Simulation summary

HSE06 gives substitutional Ce on the Th site (Ce_Th) in a sheet of Th2S2SeH2 (Ce doping level: 25%) a height between the outermost atoms of 7.220 Å, a mean distance from the doped site to its 3 nearest neighbours of 2.277 Å and a change in area per atom of -1.418 %.
r2SCAN predicts that a neutral Te vacancy in a sheet of ZrSeTe (36-atom cell) has a height between the outermost atoms of 3.678 Å, a mean outward shift of the defect site's first shell of neighbours of 0.412 Å and a largest shift of a host atom of 0.438 Å.
r2SCAN predicts that a neutral Se vacancy (next to 3 Hf) in a sheet of Hf2TaSe6 (27-atom cell) has a height between the outermost atoms of 3.441 Å, a mean outward shift of the defect site's first shell of neighbours of 0.394 Å and a largest shift of a host atom of 0.498 Å.
HSE06 gives a neutral missing I atom (V_I) in a sheet of AcTlI (supercell size: 24 atoms) a height between the outermost atoms of 8.577 Å, a mean outward shift of the defect site's first shell of neighbours of -0.027 Å and a largest shift of a host atom of 0.052 Å.
r2SCAN predicts that a neutral missing Se atom (V_Se) (site 1 of 3) in a sheet of PtTa2Se6 (supercell size: 27 atoms) has a height between the outermost atoms of 4.194 Å, a mean outward shift of the defect site's first shell of neighbours of -0.102 Å and a largest shift of a host atom of 0.486 Å.
HSE06+D3 predicts that a two-dimensional (2D) nanosheet of CaHI (calcium hydride iodide) in P4/nmm, #129 (layer count 3) (remark: doubtful: the cell may not be fully relaxed) has a height between the outermost atoms of 23.35 Å and a mean spacing of the layers of 8.872 Å.
r2SCAN gives a neutral Ti vacancy in a sheet of TiSnS3Se (36-atom cell) a height between the outermost atoms of 4.173 Å, a mean outward shift of the defect site's first shell of neighbours of -0.119 Å and a largest shift of a host atom of 0.674 Å.
r2SCAN predicts that neutral antisite S on the Sb sublattice (S_Sb) (3-fold site) in a sheet of Sb2AsS2 (supercell size: 30 atoms) has a height between the outermost atoms of 3.055 Å, a mean outward shift of the defect site's first shell of neighbours of 0.158 Å and a largest shift of a host atom of 0.529 Å.
r2SCAN predicts that neutral antisite Te on the Se sublattice (Te_Se) in a sheet of ZrTiSe2Te2 (supercell size: 36 atoms) has a height between the outermost atoms of 3.607 Å, a mean outward shift of the defect site's first shell of neighbours of 0.040 Å and a largest shift of a host atom of 0.073 Å.
HSE06+D3 predicts that a two-dimensional (2D) nanosheet of Na2PdCl6 (disodium hexachloropalladate) in R-3, #148 (layer count 4) (remark: doubtful: the cell may not be fully relaxed) has a height between the outermost atoms of 19.04 Å and a mean spacing of the layers of 5.446 Å.
HSE06 predicts that a neutral missing Pt atom (Va_Pt) (next to 6 Se) in a sheet of VPt2SSe5 (supercell size: 27 atoms) has a height between the outermost atoms of 3.738 Å, a mean outward shift of the defect site's first shell of neighbours of -0.140 Å and a largest shift of a host atom of 0.733 Å.
PBEsol gives a film, in (110) orientation, of LiCaCoH6 (roughly 9 Å in thickness, outermost H sites occupied by Br) a height between the outermost atoms of 11.33 Å and a distance from a replaced site to the nearest atom of the rest of the film of 2.493 Å.
r2SCAN gives Sb substituting for Te (next to 1 Ga and 2 In) in a sheet of In2Ga4Te3S3 (11.1% Sb) a height between the outermost atoms of 5.578 Å, a mean distance from the doped site to its 3 nearest neighbours of 2.814 Å and a change in area per atom of -1.198 %.
r2SCAN gives a neutral missing Ga atom (V_Ga) in a sheet of ordered In0.5Ga0.5Te (supercell size: 36 atoms) a height between the outermost atoms of 5.345 Å, a mean outward shift of the defect site's first shell of neighbours of -0.539 Å and a largest shift of a host atom of 1.225 Å.
r2SCAN gives a neutral missing Se atom (V_Se) (site 1 of 5) in a sheet of Zr4SnSe10 (supercell size: 30 atoms) a height between the outermost atoms of 3.685 Å, a mean outward shift of the defect site's first shell of neighbours of 0.498 Å and a largest shift of a host atom of 0.660 Å.
HSE06+D3 gives a two-dimensional (2D) nanosheet of C3N2H4I in C2/m, #12 (number of layers: 1) a height between the outermost atoms of 0.013 Å, a lattice constant a of 8.203 Å and a lattice constant b of 19.89 Å.
r2SCAN gives neutral antisite In on the Te sublattice (In_Te) (site 3 of 5) in a sheet of InSb5Se4Te5 (supercell size: 30 atoms) a height between the outermost atoms of 8.437 Å, a mean outward shift of the defect site's first shell of neighbours of -0.082 Å and a largest shift of a host atom of 0.502 Å.
r2SCAN gives a neutral missing Sb atom (V_Sb) (site 1 of 4) in a sheet of ordered Sb2Se1.5Te1.5 (supercell size: 20 atoms) a height between the outermost atoms of 7.103 Å, a mean outward shift of the defect site's first shell of neighbours of -0.439 Å and a largest shift of a host atom of 2.461 Å.
r2SCAN gives N substituting for S in a sheet of GeS (11.1% N) a height between the outermost atoms of 1.467 Å, a mean distance from the doped site to its 3 nearest neighbours of 1.954 Å and a change in area per atom of -2.775 %.
HSE06+D3 predicts that a two-dimensional (2D) nanosheet of ScAgP2Se6 in P-31c, #163 (layer count 3) (remark: doubtful: the cell may not be fully relaxed) has a height between the outermost atoms of 17.16 Å and a mean spacing of the layers of 6.819 Å.
r2SCAN predicts that a neutral Ta vacancy in a sheet of TaNbAgS4 (28-atom cell) has a height between the outermost atoms of 10.39 Å, a mean outward shift of the defect site's first shell of neighbours of 0.020 Å and a largest shift of a host atom of 0.180 Å.
PBEsol predicts that a film, in (100) orientation, of CeCoGeH (roughly 10 Å in thickness, outermost Ce sites occupied by Y) has a height between the outermost atoms of 8.252 Å and a distance from a replaced site to the nearest atom of the rest of the film of 2.228 Å.